antimony(0001) bonded to tantalum(V) nitride (110) (pseudobrookite structure) was studied in r2SCAN+rVV10 (remark: this method failed its lab check), where its work of separation equals 0.46 J/m², its work of adhesion (at most twice the metal's surface energy) equals 0.46 J/m² and its contact angle equals 58 degrees. Within r2SCAN with HSE06 band edges, the CdZnTe2(001)/ZrCu5 interface (remark: this method failed its lab check) is found to have an electron barrier of 0.83 eV and a hole barrier of 0.64 eV. Immm Nb3B4(001) on P4/nmm LaSF(001) was studied in r2SCAN+rVV10, where its shortest distance across equals 2.47 Å and its interface dipole equals -0.34 eV. Within r2SCAN+rVV10, a film of InGaN2(100) [Pmc21] [wurtzite (11-20)] on zinc orthostannate (101) [Imma] [spinel (111)] is found to have a work of separation of 1.70 J/m², a shortest distance across of 1.90 Å and an interface dipole of 1.18 eV. largely disordered AgAl in contact with alumina, interfacial oxygen 4.5 nm⁻² was studied in r²SCAN (remark: a learned potential made the glass), where its work function of the parted electrode equals 4.745 eV. I4/mmm Ba2ZrS4(001) on R-3c Al2O3(01-12) was studied in r2SCAN+rVV10, where its work of separation equals 1.10 J/m², its shortest distance across equals 2.48 Å and its interface dipole equals -1.14 eV. Within dielectric-dependent PBE0, the interface between La0.8Nb0.2O1.7 and gallium nitride (remark: a learned potential made the glass) is found to have a calculated insulator gap of 5.427 eV. a film of nickel monosilicide (111) [Pnma] on Rb2PtS2(011) [Immm] was studied in r2SCAN+rVV10 (remark: this method failed a lab check: work of separation), where its work of separation equals 1.04 J/m². Within r2SCAN+rVV10 with HSE06 band edges, KPrS2(10-14) [R-3m] contacted by scandium arsenide (100) [Fm-3m] (remark: this method failed a lab check: a barrier's change between two metals on one substrate; 4f levels left out) is found to have an electron barrier of 1.21 eV and a hole barrier of 1.87 eV. Within r2SCAN+rVV10 with HSE06 band edges, a film of silver gallium selenide (110) [I-42d] on scandium vanadate (101) [I41/amd] is found to have a valence offset (film less substrate) of 2.18 eV and a conduction offset (film less substrate) of -0.57 eV. Within r²SCAN, largely disordered Ca3Ru on amorphous ZrO2 with 4.5 O/nm² between them (remark: a learned potential made the glass; this method failed its lab check) is found to have an effective work function of 3.212 eV. a film of lithium telluride (110) [Fm-3m] on copper indium diselenide (110) [I-42d] was studied in r2SCAN+rVV10 with HSE06 band edges, where its valence offset (film less substrate) equals -0.53 eV and its conduction offset (film less substrate) equals 1.65 eV.